Simulation summary

HSE06 ΔSCF on r²SCAN+rVV10 geometries predicts that an Al atom (in C5H13AlO; bonded to 2 C and O, and to O of the surface) of reacted AlMe2(OiPr) (inserted into a surface Si-O bond) on dried amorphous SiO2, with strained, exposed Si and 1.4 free OH per nm² (coverage 0.69 per nm²) (remark: its lab check passed, but had no case like this; one small patch, and a learned potential made the glass; the surface is metastable, as it has a lower form; its calibration, in a metal, may not carry over; other products may be lower) has an Al 2p3/2 binding energy (referenced to the vacuum level of the adsorbate-free surface, calibrated to one measured line) of 79.02 eV.
LAK on r²SCAN geometries predicts that an O atom (bonded to 3 In and 1 Zn; 3.56 Å from the defect) (the lower in coupling of 2 such) at an O vacancy (charge +2; the missing O was bonded to 3 In; nearest metals In at 2.4 Å, In at 2.6 Å, In at 2.9 Å, In at 2.9 Å and Zn at 3.2 Å) in amorphous InGaZnO_x (In/Ga/Zn molar ratio 10/1/1) (remark: such values missed their lab check; a learned potential made the glass) has a NQCC C_Q for ¹⁷O of -1.47 MHz.